Crystal; Symmetry; Case; Functional; Lowest optical phonon frequency at Γ (imaginary shown as negative) [1/cm]
wurtzite InAs; P63mc; +1% biaxial strain in the (0001) plane, other dimensions held; PBEsol; 39.11
AlGaN2; P4/mmm; -; MACE-MPA-0 (machine-learned potential); 176.2
VZrN2; P-6m2; -; PBE; 202.0
Mn2Fe3Ni5; P2/m; -; MACE-MPA-0 (machine-learned potential); 111.2
rutile ZnF2; -; +2.4% biaxial strain in the (001) plane, other dimensions held; PBE; 92.35
NiZnSn2; P-3m1; -; LDA; 137.6
SnMgSi2O7; C2; -; PBE; 98.85
B2NP; R3m; +2.4% uniaxial strain along [0001]; PBEsol; 295.1
AgAs2; I4/mcm; -; MACE-MPA-0 (machine-learned potential); -115.3
AlB3N3P; Pmm2; -; PBE+D3(BJ); -141.5
Al3As2Sb; P3m1; -; PBEsol; 50.49
CdCa2Sb; Amm2; -; PET-OMAD-S (machine-learned potential); 67.09